Ca4Mg2SSe5 [C2/m] was studied in PBEsol, where its cell volume per atom equals 23.2 Å3/atom.
Au$_{3}$PSSe$_{3}$ [Cm] was studied in LDA, where its calculated E$_{gap}$ equals 0.00 eV.
Within PBEsol, MgSiPSb [Cc] is found to have a ΔH$_{f}$ of -0.20 eV/atom.
WRh2Cu [I4/mmm] was studied in HISS (remark: without LO-TO splitting), where its ω$_{max}$(Γ) equals 253 1/cm.
Within HSE06, Ta$_{2}$Si [P$\bar{3}$m1] (-1% (10$\bar{1}$0) biaxial strain) is found to have a cell volume per atom of 17.4 Å3/atom.
Co$_{2}$Si [Fm$\bar{3}$m] (-1% (001) biaxial strain) was studied in PET-OMat-S (machine-learned potential), where its lowest zone-center optical phonon frequency (negative if imaginary) equals 232.6 1/cm.
SnSi3 [Pmmn] was studied in AM05, where its cell volume per atom equals 23.3 Å3/atom.
Sn$_{5}$GeSi$_{3}$C [Cm] (at a pressure of 0.5 GPa) was studied in SG4, where its calculated E$_{gap}$ equals 0.00 eV.